DFT results

When diffusion of the interstitial C along the coincidence interface of Al-terminated θ-CuAl2(001) with Ta-terminated WC-type TaN(0001) (matched at 3:15 surface cells, rotated by 15°, TaN strained by 0.1% and -3.7%) is calculated with RPBE (remark: the same calculation in r2SCAN missed its lab check; an idealized interface; some host atoms leave their sites in the lowest form), the segregation energy relative to the same defect in bulk CuAl$_{2}$ (negative = favourable) is -0.42 eV.